First-principles data

β-NiB4O7 was studied in PBEsol+DMFT, where its highest long-lived on-site d-electron moment in the paramagnetic (PM) phase equals 1.878 μ_B and its maximum instantaneous local moment of a d shell equals 1.909 μ_B.
Within r2SCAN, F_O (site 1 of 3) in keatite (SiO2) (1 in every 24 substituted) is found to have a total magnetization of the cell of 1 μ_B.
Within PBEsol, PtPdNi2 (R-3m) is found to have an average volume per atom of 13 Å³ per atom.
Within PET-MAD-S 1.6 (machine-learned potential), Au4In2Sb (R-3m) is found to have an average volume per atom of 22 Å³ per atom.
Within WC, a (11-20) slab of ordered Hf0.5Zr0.5B2 (P6/mmm) (thickness t = 4.7 Å) is found to have a computed band-gap energy of 0.0 eV.
A (100) slab of NaLiSeO4 (I-4) (thickness t = 10.5 Å) was studied in HSEsol, where its computed band-gap energy equals 5.9 eV.
Within HSE06, a (100) slab of CaFeNiSi2 (I-4m2) (thickness t = 7.7 Å) (remark: doubtful: it includes the strain energy of another functional's geometry) is found to have a surface formation energy of 0.9 J m⁻².
V_Mg^{×} (14-fold site) in Mg4Pd3Au (R-3m) (pure-element reservoirs, 32-atom supercell) was studied in GAM (remark: doubtful: it includes the strain energy of another functional's geometry), where its formation energy equals 2.1 eV.